Simulation summary

The band of the bend of OH bonded to Si (one mode per cell) at the reacting site after the step O-H* + GaMe3 → O-GaMe2* + CH4 on α-cristobalite SiO2(101) with 4.9 single silanols per nm² (1.6 nm² cell) was studied in r2SCAN+rVV10 (remark: such values missed their lab check in r2SCAN+rVV10; the product may have lower forms), where its harmonic vibrational frequency equals 1011 cm^-1 and its harmonic frequency with H replaced by D equals 776 cm^-1. The band of the symmetric C-H stretch of CH3 bonded to Ge (one mode per cell) at the reacting site after the step SiH3CH3(g) → SiH3* + CH3* (at neighbouring atoms of two dimers in one row (bare Ge and bare Ge)) on otherwise H-terminated Si(001)-2×1 (2.4 nm² cell) was studied in r2SCAN+rVV10 (remark: the product may have lower forms), where its harmonic vibrational frequency equals 3030 cm^-1, its 0→1 transition wavenumber (Morse oscillator estimate) equals 2902 cm^-1 and its harmonic frequency with H replaced by D equals 2170 cm^-1. Within GGA-PBEsol, the band of the skeletal bend at C bonded to C and two O (mixed with the skeletal bend at Hf bonded to seven O; symmetric C-F stretch of CF bonded to C and two F; the higher in wavenumber of 2 such; one mode per cell) at the reacting site after the step OH* + CF3COOH → O2CCF3* + H2O on hydroxylated monoclinic HfO2(-111) with terminal and bridging OH densities of 2.3 and 2.3 nm⁻² respectively (1.3 nm² cell) (remark: such values missed their lab check in r2SCAN+rVV10; the product may have lower forms) is found to have a harmonic vibrational frequency of 833 cm^-1. Ge on Si's site next to Si on N's site in beta-Si3N4 (P63/m) (charge +3, Cs symmetry, local vibrational mode: the 2nd highest of 4, mostly of atoms other than the defect's Si, in a phonon gap) was studied in r²SCAN (remark: its lab check passed, but had no case like this), where its harmonic frequency equals 797 cm^-1 and its ω_harm (defect ²⁸Si → ³⁰Si) equals 796 cm^-1.